Computed values

Within r²SCAN, Ir4 Sc1 Sm1 (space group #216) (remark: doubtful: it includes the strain energy of another functional's geometry) is found to have a formation energy per atom of -0.64 eV per atom. NiBe$_{3}$ (space group I4/mmm) was studied in GGA-PBEsol, where its near-Fermi-level density of states (DOS, window half-width ≈ 0.4 eV) equals 0.255 states/eV per atom. Within GGA-PBE, PdNiGe$_{2}$ (space group Pmn2$_{1}$) is found to have an a-axis length of 3.524 Å, a unit cell dimension b of 5.663 Å, a cell length c of 6.097 Å, a mass density of 8.472 g/cm³, a ⟨d$_{NN}$⟩ of 2.437 Å and a minimum distance between any two atoms of 2.429 Å. Within LDA, the (11-20) surface of PtCrTe$_{2}$ (space group P-3m1) (thickness t = 6.2 Å) (remark: doubtful) is found to have a spin polarization around the Fermi energy of -22.55 %. Within HSE, Be2CdZnSe4 (space group Cm) is found to have a calculated energy band gap of 3.01 eV. Bi$_{2}$Pd$_{3}$Se$_{2}$ (space group C2/m) was studied in PET-OMAD-S (machine-learned potential), where its volume equals 21.3 Å^3/atom. Within GGA-PBEsol, the (010) surface of Fe$_{3}$Mn (space group Cmmm) (thickness t = 3.9 Å) (remark: doubtful) is found to have a calculated energy band gap of 0.00 eV. Within GGA-PBE, B substituting for C (site 1 of 2) in Si4C3Ge (space group I-42m) (1 in 12) is found to have an a-axis length of 4.706 Å, a cell length c of 9.378 Å, a ⟨d⟩ from the doped site to its 4 NNs of 2.023 Å and a relative change in volume per atom of 1.030 %. The (11-20) surface of WC-type molybdenum mononitride (space group P-6m2) (thickness t = 10.0 Å) was studied in MACE-MPA-0 (machine-learned potential), where its specific surface energy equals 2.06 J/m2. Within GGA-PBEsol, the (11-20) surface of MoCrCN (space group P-6m2) (thickness t = 6.9 Å) (remark: doubtful) is found to have a near-Fermi-level density of states (DOS, window half-width ≈ 0.2 eV) of 0.642 states/eV per atom. Within vdW-DF-cx, ordered Na$_{2}$Se$_{2.5}$S$_{0.5}$ (space group Cm) (remark: doubtful) is found to have a hole eff. mass (directional harmonic avg.) of 0.442 m_0. Within LDA, the (10-10) surface of rubidium iron molybdate (space group P-3m1) (thickness t = 9.7 Å) is found to have a net spin moment of 0.25 μB per atom.